scandium trialuminide (Pm-3m), Ge randomly substituted for Al, 2.9 defects per 100 lattice sites, i.e. 4% of the Al sublattice
functional: DFT-PBEsol
smallest nearest-neighbour separation between germanium atoms: 3.06 angstrom
d_min(Ge–Sc): 2.79 angstrom
d_min(Ge–Al): 2.83 angstrom
smallest nearest-neighbour separation between scandium atoms: 3.89 angstrom
d_min(Sc–Al): 2.84 angstrom
smallest nearest-neighbour separation between aluminum atoms: 2.81 angstrom